Simulation summary

Within r2SCAN, an O atom (bonded to 1 In and 2 Ga; 2.76 Å from the defect) at an O vacancy holding one H (charge +1; as H on metal; the missing O was bonded to 2 In and 1 Ga; nearest metals Ga at 1.7 Å, In at 2.4 Å, In at 2.6 Å, In at 3.3 Å and In at 3.6 Å) in amorphous phase of In-Ga-Zn-O with 4:1:1 cation stoichiometry (remark: such values missed their lab check; a learned potential made the glass) is found to have a quadrupole coupling C_Q of ¹⁷O of 4.53 MHz and a field-gradient asymmetry η of 0.56.